DFT results

Ga5AlN6 (Cmmm)
functional: PET-OMat-S (machine-learned potential)
lowest ω_opt(Γ) (< 0 if imaginary): 150.5 1/cm

Hg4SeTe3 (P3m1)
functional: Stillinger-Weber (force field)
C44: 13.72 GPa
ν_H: 0.346
longitudinal acoustic velocity (polycrystalline average): 2.820 km/s
transverse wave speed c_T in a polycrystalline solid: 1.369 km/s
θ_D from elastic constants: 143.8 K

HfAu2Al (P6_3/mmc)
functional: PET-OMat-S (machine-learned potential)
C44: 51.14 GPa
ν_H: 0.341
longitudinal acoustic velocity (polycrystalline average): 3.885 km/s
transverse wave speed c_T in a polycrystalline solid: 1.907 km/s
θ_D from elastic constants: 241.0 K

Hf2Si2TeSe (P4mm)
functional: HSE06
electronic DOS in a window of about ±0.2 eV centered on the Fermi energy: 0.081 states/eV per atom